Simulation summary

## CsTbTeI2 [Pnma]
HSE06 results
remark: 4f levels left out
theoretical direct gap Eg^dir: 2.76 eV

## hexagonal AlTl4Br3Cl4 [P63, no. 173], (10-10)-oriented surface, different surface termination
r²SCAN+rVV10 results
surface energy γ: 0.20 J m⁻²